Calculated properties

Task: estimate the HISS result for Fe on In's site in zinc-blende InP in F-43m (net spin 5 μB at charge 0 and 4 μB at charge -1) (remark: this level is far from its measurements; such barriers missed their lab check, and real ones can be far lower).
Answer: electron capture barrier from Marcus theory (initial charge state 0) 2.34 eV, classical activation energy for hole capture at charge -1, from the CC diagram 0.12 eV and Marcus barrier for valence-band hole capture by the -1 charge state 0.12 eV

Q: What does ωB97M(2)//PBE0-D3(BJ) give for the gas-phase reaction Ti(allyl)Cl3 → TiCl3 + allyl (remark: not checked against measurements)?
A: The DH_298 (bond dissociation enthalpy) is 187.5 kJ/mol.